Simulation summary

| compound | case | method | remark | result |
|---|---|---|---|---|
| amorphous SiO2 with 4.1 OH per nm² | isopropoxodimethylaluminium adsorbed on a full inhibitor layer of bis(dimethylamino)dimethylsilane (bound by SiMe2(NMe2)2 + H* → SiC4H12N* + C2H7N; 2.1 per nm²), less one molecule per cell,, 1.45 nm² cell | transition-state theory on rev-vdW-DF2//r2SCAN+rVV10 | not checked against measurements; one patch of a glass that a learned potential made; the reference layer relaxed to a lower form; the slab has a lower form; with estimated vibrations | Arrhenius activation energy for molecular desorption (250 °C) 1.35 eV; lg(k<sub>des</sub>/s⁻¹), molecular desorption, T = 150 °C 3.1; lg(k<sub>des</sub>/s⁻¹), molecular desorption, T = 250 °C 6.2; lg(k<sub>des</sub>/s⁻¹), molecular desorption, T = 350 °C 8.3 |
| W (110), bare | bis(cyclopentadienyl)dihydridomolybdenum adsorbed on a full inhibitor layer of acetylacetone (enol) (bound by Hacac → C5H7O2* + ½ H2; 2.7 per nm²), less one molecule per cell,, 1.48 nm² cell | transition-state theory on rev-vdW-DF2//r2SCAN+rVV10 | not checked against measurements; with estimated vibrations | Arrhenius activation energy for molecular desorption (250 °C) 2.21 eV; lg(k<sub>des</sub>/s⁻¹), molecular desorption, T = 150 °C -8.5; lg(k<sub>des</sub>/s⁻¹), molecular desorption, T = 250 °C -3.4; lg(k<sub>des</sub>/s⁻¹), molecular desorption, T = 350 °C 0.0 |
| amorphous Si<sub>3</sub>N<sub>4</sub> with surface densities of 4.3 NH<sub>2</sub> and 4.3 NH per nm² | phenol adsorbed, 1.16 nm² cell | transition-state theory on optB88-vdW//r2SCAN+rVV10 | not checked against measurements; one patch of a glass that a learned potential made; the slab has a lower form | Arrhenius activation energy for molecular desorption (250 °C) 1.07 eV; lg(k<sub>des</sub>/s⁻¹), molecular desorption, T = 150 °C 5.0; lg(k<sub>des</sub>/s⁻¹), molecular desorption, T = 250 °C 7.5; lg(k<sub>des</sub>/s⁻¹), molecular desorption, T = 350 °C 9.1; lg(k<sub>des</sub>/s⁻¹), molecular desorption, T = 450 °C 10.3 |
| clean (100)-oriented TiN surface | RuO4 adsorbed on a full inhibitor layer of acetylacetone (enol) (bound by Hacac → C5H7O2* + ½ H2; 3.4 per nm²), 1.78 nm² cell | transition-state theory on rev-vdW-DF2//r2SCAN+rVV10 | not checked against measurements; each molecule is taken to wait as the bound ion; it binds more strongly between the inhibitors; its electronic state is in doubt; the adsorbed precursor is ionized, so this holds only at about one per cell; with estimated vibrations | Arrhenius activation energy for molecular desorption (250 °C) 1.25 eV; lg(k<sub>des</sub>/s⁻¹), molecular desorption, T = 150 °C 0.5; lg(k<sub>des</sub>/s⁻¹), molecular desorption, T = 250 °C 3.3; lg(k<sub>des</sub>/s⁻¹), molecular desorption, T = 350 °C 5.3 |
| amorphous Al2O3 with 7.2 OH per nm² | Mo(CO)6 adsorbed on a full inhibitor layer of CF3COOH (bound by CF3COOH + OH* → C2O2F3* + H2O; 3.6 per nm²), less one molecule per cell,, 1.11 nm² cell | transition-state theory on HSE06-D3(BJ)//r2SCAN+rVV10 | not checked against measurements; one patch of a glass that a learned potential made; the slab has a lower form; with estimated vibrations | Arrhenius activation energy for molecular desorption (250 °C) 0.90 eV; lg(k<sub>des</sub>/s⁻¹), molecular desorption, T = 150 °C 6.0; lg(k<sub>des</sub>/s⁻¹), molecular desorption, T = 250 °C 8.1; lg(k<sub>des</sub>/s⁻¹), molecular desorption, T = 350 °C 9.4 |
| amorphous HfO2 with 6.7 OH per nm² | tetrakis(dimethylamido)hafnium adsorbed on a full inhibitor layer of hexanethiol (bound by HexSH + OH* → C6H13S* + H2O; 4.2 per nm²), 1.19 nm² cell | transition-state theory on r2SCAN+rVV10 | not checked against measurements; one patch of a glass that a learned potential made; with estimated vibrations | Arrhenius activation energy for molecular desorption (250 °C) 0.63 eV; lg(A/s⁻¹) for desorption of the undissociated molecule, T = 250 °C 19.1; lg(k<sub>des</sub>/s⁻¹), molecular desorption, T = 150 °C 11.6; lg(k<sub>des</sub>/s⁻¹), molecular desorption, T = 250 °C 13.0 |
| Ru (0001), bare | MoCl5 adsorbed on a full inhibitor layer of bis(dimethylamino)dimethylsilane (bound by SiMe2(NMe2)2 → SiC6H17N2* + ½ H2; 1.9 per nm²), less one molecule per cell,, 1.57 nm² cell | transition-state theory on optB88-vdW//r2SCAN+rVV10 | not checked against measurements; with estimated vibrations | Arrhenius activation energy for molecular desorption (400 °C) 5.20 eV; lg(k<sub>des</sub>/s⁻¹), molecular desorption, T = 250 °C -31.5; lg(k<sub>des</sub>/s⁻¹), molecular desorption, T = 400 °C -20.3; lg(k<sub>des</sub>/s⁻¹), molecular desorption, T = 550 °C -13.2 |
| Cu (111), bare | CF3COOH adsorbed, 0.88 nm² cell | transition-state theory on r2SCAN+rVV10 | - | Arrhenius activation energy for molecular desorption (250 °C) 0.51 eV; lg(A/s⁻¹) for desorption of the undissociated molecule, T = 250 °C 16.8; lg(k<sub>des</sub>/s⁻¹), molecular desorption, T = 150 °C 10.7; lg(k<sub>des</sub>/s⁻¹), molecular desorption, T = 250 °C 11.9; lg(k<sub>des</sub>/s⁻¹), molecular desorption, T = 350 °C 12.7 |
| bare Mo(110) | bis(acetylacetonato)dioxomolybdenum adsorbed on a full inhibitor layer of acetic acid (bound by AcOH → C2H3O* + O* + ½ H2; 3.9 per nm²), less one molecule per cell,, 1.54 nm² cell | transition-state theory on rev-vdW-DF2//r2SCAN+rVV10 | not checked against measurements; with estimated vibrations | Arrhenius activation energy for molecular desorption (250 °C) 2.99 eV; lg(k<sub>des</sub>/s⁻¹), molecular desorption, T = 150 °C -13.5; lg(k<sub>des</sub>/s⁻¹), molecular desorption, T = 250 °C -6.6; lg(k<sub>des</sub>/s⁻¹), molecular desorption, T = 350 °C -2.0 |
| a-TiO<sub>2</sub> with an OH site density of 4.1 sites/nm² | MoOF4 adsorbed, 1.46 nm² cell | transition-state theory on ωB97M-V//r2SCAN+rVV10 | not checked against measurements; one patch of a glass that a learned potential made | Arrhenius activation energy for molecular desorption (250 °C) 1.32 eV; lg(k<sub>des</sub>/s⁻¹), molecular desorption, T = 150 °C 2.4; lg(k<sub>des</sub>/s⁻¹), molecular desorption, T = 250 °C 5.4; lg(k<sub>des</sub>/s⁻¹), molecular desorption, T = 350 °C 7.4; lg(k<sub>des</sub>/s⁻¹), molecular desorption, T = 450 °C 8.9 |